Calculated properties

formula	space group	case	theory	remark	result
beta-Si3N4	P63/m	Sb_Si defect, defect charge of +1	r²SCAN + T-matrix	not checked against measurements; the defect's scattering is probably a little low; a weak resonance can come from the cell's size; this method makes the pure crystal's conductivity far too high	frequency of resonant phonon scattering 4.4 THz
TaCl5 adsorbed on α-cristobalite SiO2(101) with 4.9 single silanols per nm²	-	coverage 0.61 per nm², intact	r²SCAN+rVV10	-	shortest Ta(adsorbate)-O(surface) bond length 2.27 Å; shortest H-bond distance r(H···Cl), surface O-H donor 2.39 Å; largest adsorption-induced change in Ta-Cl bond length 0.088 Å